DFT results

formula	space group	case	theory	remark	result
cubic UPt₄Ag	F4̄3m, no. 216	-	DFT-PBEsol	-	lowest optical phonon at the zone centre (negative if imaginary) 33.00 cm⁻¹
tetragonal Cu₅AgP	P4/mmm, no. 123	-	PET-OMat-S (machine-learned potential)	without LO-TO splitting	highest zone-center phonon 314 cm⁻¹
monoclinic AuZnI₃	C2/m, no. 12	lattice fixed to that of InZnI₃	DFT-HSE06	doubtful: a control may not isolate what it is meant to, or may not be quite as described	onset of strong absorption (10 per μm) 3.498 eV; reflectance at 589 nm 14.22 %; refractive index at 589 nm 2.211; extinction coefficient at 589 nm 0.000; refractive index at 193 nm 2.113; extinction coefficient at 193 nm 1.287
orthorhombic Zr₃Bi₂P	Cmcm, no. 63	-	DFT-r2SCAN	-	density of states within about 0.4 eV of the Fermi level 0.507 states/eV per atom; shear modulus (Hill average) 64.84 GPa; Young's modulus (Hill average) 161.6 GPa; Poisson's ratio (Hill average) 0.246; longitudinal speed of sound in a polycrystal 4.674 km/s; transverse speed of sound in a polycrystal 2.713 km/s